DFT results

Cd<sub>4</sub>H<sub>5</sub>F<sub>3</sub> (P-43m)
functional: PET-MAD-S 1.6 (machine-learned potential)
remark: doubtful: the cell and its end members may not have kept one structure
alloy formation enthalpy from the Fm-3m parent compounds CdF<sub>2</sub> and CdH<sub>2</sub>: 69.12 meV per atom

Cd2H3F (Pn-3m)
functional: GGA-PBE
remark: doubtful: it includes the strain energy of another functional's geometry
alloy formation enthalpy from the Fm-3m parent compounds CdF<sub>2</sub> and CdH<sub>2</sub>: -4.709 meV per atom